Calculated properties

xenotime YPO4 (space group I41/amd), (110) surface, 12.2 Å film / SevenNet-l3i5 (machine-learned potential) / surface energy σ: 0.84 J/m^2
gallite (CuGaS2), (110)-oriented surface, film 9.5 angstroms in thickness / GGA-PBE / surface energy σ: 0.42 J/m^2
TiGeSi (space group P2/c), (001)-oriented surface, film 8.6 angstroms in thickness / GGA-PBEsol / surface energy σ: 1.91 J/m^2
B1 CsI, (110)-oriented surface, film 10.8 angstroms in thickness / PET-OMAD-S (machine-learned potential) / surface energy σ: 0.13 J/m^2
Hf2PtNiSn2 (space group R3m), (11-20)-oriented surface, film 6.6 angstroms in thickness / PW91 (remark: doubtful: it includes the strain energy of another functional's geometry) / surface energy σ: 1.90 J/m^2
PtCu6 (space group C2/m), (100)-oriented surface, film 8.6 angstroms in thickness / MEAM (force field) / surface energy σ: 1.27 J/m^2
Zr4CN3 (space group C2/m), (010)-oriented surface, film 6.5 angstroms in thickness / GGA-PBEsol / surface energy σ: 3.09 J/m^2
Fe2CoNi (space group Pmmm), (110)-oriented surface, film 4.0 angstroms in thickness / GGA-PBEsol / surface energy σ: 2.43 J/m^2
CdSnAs2 (space group R-3m), (11-20)-oriented surface, film 8.0 angstroms in thickness / LDA / surface energy σ: 0.67 J/m^2
Ti3Se4 (space group P63/m), (0001) surface, 8.9 Å film / PET-OMat-S (machine-learned potential) / surface energy σ: 0.68 J/m^2
HfNi2Si2 (space group I4/mmm), (100) surface, 3.7 Å film / PET-OMat-S (machine-learned potential) / surface energy σ: 1.98 J/m^2
CdZn3S4 (space group Amm2), (010)-oriented surface, film 14.0 angstroms in thickness / PET-MAD-S 1.6 (machine-learned potential) / surface energy σ: 1.43 J/m^2
TaCu (space group R-3m), (10-10)-oriented surface, film 6.4 angstroms in thickness / GGA-PBE (remark: doubtful: it includes the strain energy of another functional's geometry) / surface energy σ: 1.67 J/m^2
Heusler LiPd2Ga (space group Fm-3m), (110)-oriented surface, film 10.5 angstroms in thickness / PET-MAD-S 1.6 (machine-learned potential) / surface energy σ: 1.15 J/m^2
TiMo (space group Cmmm), (100)-oriented surface, film 9.5 angstroms in thickness / GGA-PBE / surface energy σ: 2.44 J/m^2
CsCNO (space group Pnma), (100)-oriented surface, film 11.7 angstroms in thickness / GGA-PBE (remark: doubtful: it includes the strain energy of another functional's geometry) / surface energy σ: 0.12 J/m^2